Computed values

At the r2SCAN meta-GGA level, zeta′-Au5Sn shows a lowest zone-centre optic mode frequency (negative when imaginary) of 33.77 1/cm.
At the GGA-PBEsol level, PbAl2Si2O8 (P-3) shows a lowest zone-centre optic mode frequency (negative when imaginary) of 67.39 1/cm, a mean clamped-ion dielectric constant of 3.071, a polarization-averaged long-wavelength refractive index of 1.752 and a birefringence n∥ − n⊥ relative to the optic axis of 0.009.
According to GGA-PBEsol, ordered ZnS0.8Te0.2 (P3m1) (ε_[1-100] = -2%, uniaxial) has a lowest zone-centre optic mode frequency (negative when imaginary) of 21.95 1/cm.
According to GGA-PBEsol, Ba3Sc4O9 (R-3) ((11-20) plane strained biaxially by +4.5%) has a lowest zone-centre optic mode frequency (negative when imaginary) of -27.40 1/cm, a mean clamped-ion dielectric constant of 4.711 and a polarization-averaged long-wavelength refractive index of 2.171.